Computed values

PBEsol on rescaled r2SCAN geometries (VASP) gives Li interstitial at the (111) coherent twin boundary in BP in F-43m, No. 216 (rotation-related twin domains, q = +1, E − E_bulk, with E_bulk at its most stable bulk site on the polar boundary's lower-energy side) (remark: not checked against measurements; uncertain by about 0.005 eV from the potential step across the fault) an E_site (0.1 Å from the fault midplane toward the anion face, neighbors: 3 B + 3 P) of -0.002 eV.